When Co2AgNi5 in P2, No. 3 (+1.5% (001) biaxial strain, out-of-plane dimension fixed) is calculated with DFT-r2SCAN, the theoretical energy gap is 0.00 eV.

When HfZrAg in I4mm, No. 107 is calculated with DFT-HSE06, the theoretical energy gap is 0.00 eV.

When RbMgCrCl6 in P312, No. 149 ((10-11)-layered antiferromagnetic order) is calculated with B3LYP, the theoretical energy gap is 4.51 eV.

When Au2ZnSiS3Se in Cm, No. 8 is calculated with r²SCANh, the theoretical energy gap is 1.88 eV.

When Mo2Ir3Co3 in Pm, No. 6 is calculated with BEEF-vdW, the theoretical energy gap is 0.00 eV.

When Sr6AsP2At3 in C2/m, No. 12 (ordering with C2/m symmetry, 33% of pairs unlike) is calculated with DFT-HSE06, the theoretical energy gap is 2.27 eV.

We ran mBJ on BeCd2SeTe2 in Imm2, No. 44 (cell parameters taken from BeZn2SeTe2) and found that its theoretical energy gap is 2.05 eV.

We ran WC on C54 TiGe2 in Fddd and found that its theoretical energy gap is 0.00 eV. Measurements on TiGe2 (Fddd) find a band gap of 0 eV (metallic, no gap).